Computed values

| Crystal | Symmetry | Theory | Remark | Result |
|---|---|---|---|---|
| antiperovskite AlEr3C | - | r2SCAN | metallic, and in good metals electrons carry most of the heat | bulk modulus divided by modulus of rigidity 1.20; longitudinal elastic wave velocity (vl) 4.85 km/s; vt 3.05 km/s; Debye velocity 3.36 km/s; ΘD 356 K; minimal lattice thermal conductivity (k_min) 0.77 W/mK |
| monoclinic Ni-Rh-Zn compound Ni8Rh2Zn | C2/m, #12 | r2SCAN | - | saturation magnetization 0.65 T; spin polarization P at the Fermi energy -62 % |